Calculated properties

Ag, (111) surface plane, 7.2 Å film | RPBE | density of states within about 0.2 eV of the Fermi energy: 0.308 states/eV per atom